Computed values

ScGa3Al3Sb7 [R3m] by PET-OMat-S+D3(BJ) (machine-learned potential) => bulk modulus 50 GPa